Computed values

Task: estimate the PBE+D3(BJ) result for W3MoS4Se4 (Pm).
Answer: shortest distance from Se to its first shell of neighbours 2.523 Å and longest distance from Se to its first shell of neighbours 2.537 Å

Q: What does r²SCAN+D3(BJ) give for Pt3TeSSe4 (Cm)?
A: The shortest distance from Se to its first shell of neighbours is 2.506 Å and the longest distance from Se to its first shell of neighbours is 2.546 Å.

Task: estimate the r²SCAN+D3(BJ) result for PtHfSe₄ (C2/m, No. 12).
Answer: shortest distance from Se to its first shell of neighbours 2.540 Å and longest distance from Se to its first shell of neighbours 2.665 Å

Q: What does DFT (PBEsol) give for Pb₆SSe₃Te₂ (Pm, No. 6)?
A: The shortest distance from Se to its first shell of neighbours is 3.042 Å and the longest distance from Se to its first shell of neighbours is 3.094 Å.